[optB88-vdW//rev-vdW-DF2] OH on Ir(211) with 9.1 preadsorbed CO per nm², periodic surface cell of 1.09 square nanometres (remark: the same calculation in rev-vdW-DF2 missed its lab check on clean surfaces): formation energy (against H2O(g) and H2(g)) = 0.32 eV, change in adsorption energy from the clean surface (positive if weaker) = 1.03 eV
[r2SCAN+rVV10//rev-vdW-DF2] SiCl₃/Si-terminated NiSi₂(111) with an Ni precoverage of 15.6 nm⁻², periodic surface cell of 1.15 square nanometres (remark: the same calculation in rev-vdW-DF2 missed its lab check on clean surfaces): formation energy (against HCl(g), SiH4(g) and H2(g)) = -4.39 eV, change in adsorption energy from the clean surface (positive if weaker) = -0.89 eV
[optB88-vdW//rev-vdW-DF2] Rh adatom on O/Rh(211) at a precoverage of 15.0 O per nm², periodic surface cell of 1.07 square nanometres (remark: the same calculation in rev-vdW-DF2 missed its lab check on clean surfaces; the surface itself rearranges; the layer rearranges into a higher form than its reference, and a lower one may exist; the search may have missed a lower arrangement of the layer): formation energy (against Rh(s)) = 0.26 eV, change in adsorption energy from the clean surface (positive if weaker) = -0.12 eV
[optB88-vdW//rev-vdW-DF2] O* on Al/Co-terminated CoAl(110) with 6.6 AlCl* per nm², periodic surface cell of 0.91 square nanometres (remark: the same calculation in rev-vdW-DF2 missed its lab check on clean surfaces): formation energy (against H2O(g) and H2(g)) = -0.81 eV, change in adsorption energy from the clean surface (positive if weaker) = 0.11 eV
[rev-vdW-DF2] cyclo[C(CH₃)(NCH₃)N(CH₃)SiH₂] adsorbed on Ni/Si-terminated NiSi(010) (axes b < a < c) (remark: this method missed its lab check; a bond is so stretched that an adsorbate may be little more than its pieces; some starts fell apart, so it may be short-lived): formation energy (against CH4(g), NH3(g), SiH4(g) and H2(g)) = 2.65 eV
[optB88-vdW//rev-vdW-DF2] Al(C₂H₅)(CH₃) adsorbed on Al-terminated D023-ZrAl₃(110) (remark: the same calculation in rev-vdW-DF2 missed its lab check; some starts fell apart, so it may be short-lived): formation energy (against Al(s), CH4(g) and H2(g)) = 1.16 eV
[hybrid DFT (HSE06)] silicon monovacancy near the interface of Si₂N₂O with the (001) face of silicon, on the Si side, 7.8 Å from interface 1, site with 4 Si nearest neighbors, Fermi level at the Si valence band maximum, Si reservoir (remark: one site in one model; a nearby site is lower; a lower state of another sort isn't counted; not checked against measurements): formation energy (charge +2) = 3.97 eV, formation energy (charge +1) = 3.87 eV, formation energy (charge 0) = 3.92 eV, formation energy (charge -1) = 4.68 eV, formation energy (charge -2) = 5.67 eV
[r2SCAN+rVV10//rev-vdW-DF2] CH2OH adsorbed on Mo(321) precovered with 7.2 Cl per nm², 1.11 nm² cell (remark: the same calculation in rev-vdW-DF2 missed its lab check on clean surfaces): formation energy (against CH4(g), H2O(g) and H2(g)) = 0.82 eV, change in adsorption energy from the clean surface (positive if weaker) = 0.58 eV
[hybrid DFT (HSE06)] interstitial C near the interface of SiO2 on 4H-SiC(1-100), 0.9 Å into the 4H-SiC from interface 1, bonded to 3 C at charge +2, bonded to 3 C + 1 Si at charge -2, Fermi level at the VBM of 4H-SiC, against graphite (remark: one site in one model; includes a wider rearrangement of the stack; the defect moves or rebonds away from this site; not checked against measurements): formation energy (charge +1) = 1.82 eV, formation energy (charge 0) = 3.41 eV, formation energy (charge -1) = 6.34 eV, formation energy (charge -2) = 9.76 eV
[hybrid DFT (HSE06)] O_i defect in amorphous In-Ga oxide, cation ratio In:Ga = 2:1, average over sites, Fermi energy at the conduction band bottom, with respect to ½O₂ (remark: a learned potential made the glass; not checked against measurements, and a related check on crystals missed): formation energy (charge -2) = -0.62 eV
[RPBE//rev-vdW-DF2] CH2 adsorbed on Si-terminated CoSi2(111) precovered with 2.7 Co per nm², 1.12 nm² cell (remark: the same calculation in rev-vdW-DF2 missed its lab check on clean surfaces): formation energy (against CH4(g) and H2(g)) = 1.26 eV, change in adsorption energy from the clean surface (positive if weaker) = 0.08 eV
[rev-vdW-DF2] NiCp adsorbed on Al-terminated NiAl(100) (remark: this method missed its lab check): formation energy (against Ni(s), CH4(g) and H2(g)) = 3.52 eV
[DFT (r2SCAN)] N_O defect near the interface between amorphous SiO₂ and the amorphous InGaZnO₄ beneath it, 3.0 Å into the amorphous InGaZnO4 from interface 1, at a site bonded to 1 Ga + 1 In + 2 Zn, Fermi level at the VBM of amorphous InGaZnO4, against N2 molecules and O2 molecules (remark: one site in one model; not checked against measurements): formation energy (charge -1) = 5.79 eV
[DFT (r2SCAN)] Zr on Si's site near the interface of Hf0.5Zr0.5O2/SiO2 on Si(001), 0.4 Å into the amorphous SiO2 from interface 3, the second interface of SiO2 with Hf0.5Zr0.5O2, at a site bonded to 4 O, Fermi level at the VBM of Si, against hcp Zr and Si (remark: one site in one model; not checked against measurements): formation energy (charge 0) = -1.04 eV
[optB88-vdW//rev-vdW-DF2] CH₂CH₂I adsorbed on the (0001) face of ruthenium with an existing adlayer of 2.5 acac/nm², 1.59 nm² cell, acac: acetylacetonate (remark: the same calculation in rev-vdW-DF2 missed its lab check on clean surfaces; an adsorbed state may be short-lived): formation energy (against CH4(g), HI(g) and H2(g)) = 1.17 eV
[hybrid DFT (HSE06)] interstitial O near the interface of amorphous HfO2 on amorphous In2O3, 2.9 Å into the amorphous In2O3 from interface 2, bonded to 1 Hf + 2 In at charge +1, bonded to 4 In at charge -2, Fermi level at the VBM of amorphous In2O3, against O2 molecules (remark: one site in one model; not converged with the cell's size; not checked against measurements): formation energy (charge -2) = 4.76 eV